SiSn in R3̄m, No. 166, ε_biax = -1% in the (112̄0) plane / GFN1-xTB (tight binding) / E_strain 1.704 meV atom⁻¹ / half-trace of the in-plane stress tensor (compression negative) -0.997 GPa